Simulation summary

As measured, Pb2SiO4 (phase not stated) has a formation enthalpy of -326 kcal/mol, or -2.02 eV/atom.
Task: estimate the WC result for Pb2SiO4 (I4/mmm).
Answer: enthalpy of formation -1.7 eV per atom

Task: estimate the LDA result for orthorhombic InScMgS₄ (Imma) (remark: doubtful: it includes the strain energy of another functional's geometry).
Answer: enthalpy of formation -1.4 eV per atom

Task: estimate the PET-OMat-S (machine-learned potential) result for tetragonal AlScN₂ (P4/nmm).
Answer: enthalpy of formation -1.5 eV per atom

Q: What does N12 give for tetragonal MnIrCaSi₂ (I4̄m2)?
A: The enthalpy of formation is -0.7 eV per atom.

Q: What does PET-OMAD-S (machine-learned potential) give for tetragonal Zn₃HfMg₂ (P4/mmm)?
A: The enthalpy of formation is -0.1 eV per atom.

Task: estimate the r²SCAN+rVV10 result for tetragonal Co₂ReTi₃ (P4/mmm).
Answer: enthalpy of formation -0.4 eV per atom

Q: What does PBEsol give for RbLiS (F-43m)?
A: The enthalpy of formation is -0.9 eV per atom.

In the lab, NiS (P63/mmc) shows a formation enthalpy of -92.8 kJ/mol (NiAs type, 298 K).
Q: What does r2SCAN give for alpha-NiS (P6₃/mmc)?
A: The enthalpy of formation is -0.4 eV per atom.

Q: What does HSE06 give for tetragonal Rh₃Pt (P4/mmm)?
A: The enthalpy of formation is 0.0 eV per atom.

Task: estimate the PBEsol result for rhombohedral SnPbSSe (R3̄m).
Answer: enthalpy of formation -0.5 eV per atom

Task: estimate the PET-OMat-S (machine-learned potential) result for cubic AlNiRuTa (F4̄3m).
Answer: enthalpy of formation -0.5 eV per atom

Q: What does BEEF-vdW give for tetragonal Ga₃Ni₂Pt (P4/mmm)?
A: The enthalpy of formation is -0.4 eV per atom.

Task: estimate the PBEsol result for monoclinic CdZn₂MgTe₂Se₂ (Pm).
Answer: enthalpy of formation -0.6 eV per atom

Q: What does r2SCAN give for cubic AgPt₄Ca (F4̄3m)?
A: The enthalpy of formation is -0.6 eV per atom.

Q: What does BEEF-vdW give for FePb2 (P42/mnm) (remark: not the ground state; doubtful)?
A: The enthalpy of formation is 0.5 eV per atom.

Q: What does MS2 give for orthorhombic Li₂SrSiTe₄ (I222) (remark: doubtful: it includes the strain energy of another functional's geometry)?
A: The enthalpy of formation is -0.9 eV per atom.

Task: estimate the PBEsol result for tetragonal PbMnAg₂Se₄ (I4̄2m) (remark: doubtful: it relaxed to a cell whose proportions differ from the given one's by over 8%).
Answer: enthalpy of formation -0.2 eV per atom

Q: What does BEEF-vdW give for monoclinic Sn₂BaO₃ (C2/c)?
A: The enthalpy of formation is -1.9 eV per atom.

Task: estimate the r2SCAN result for cubic InAg₄Sr (F4̄3m).
Answer: enthalpy of formation -0.2 eV per atom

Q: What does OFR2 give for HfWRuC (P-6m2)?
A: The enthalpy of formation is -0.3 eV per atom.

Task: estimate the PET-OMat-S (machine-learned potential) result for orthorhombic SnNi₂Ta₂ (Cmmm).
Answer: enthalpy of formation -0.2 eV per atom

Q: What does PBEsol give for tetragonal CoHf₅ (P4/mmm)?
A: The enthalpy of formation is -0.1 eV per atom.

Task: estimate the optB88-vdW result for WTlOBr4 (C2/m) (remark: doubtful: it includes the strain energy of another functional's geometry).
Answer: enthalpy of formation -1.2 eV per atom

Q: What does r2SCAN give for monoclinic Bi₄As₂Se₃S (Cm)?
A: The enthalpy of formation is -0.3 eV per atom.